First-principles data

| crystal | space group | case | lab value | method | result |
|---|---|---|---|---|---|
| Co3Ru | P63/mmc | double counting: fixed, kelvin: 600 | - | PBEsol+DMFT at 600 K with a fixed double counting | magnetic ions' share of the states at the poorer edge of the gap by DMFT, taken as 0 if there is no gap or a wide band sets it 0.0 %; mean lasting moment of the Co atoms by DMFT 0.6 μB |
| MgHfRh2 | Fm-3m | - | - | DFT-PBE | energy of formation -0.84 eV/atom |
| V2O5 | Cmcm | - | V2O5 (Pmmn): density = 3.357 g/cm³; V2O5 (orthorhombic, Pmmn): cohesive energy = 3802 kJ/mol (atomization energy at 0 K) | r2SCAN+rVV10 | density 3.15 g/cm³; energy above competing phases 75 meV/atom; cohesive energy 5.87 eV/atom |
| orthorhombic Tl2SeO3 | Cmc21 | - | - | DFT (r2SCAN) | computed band gap 2.64 eV |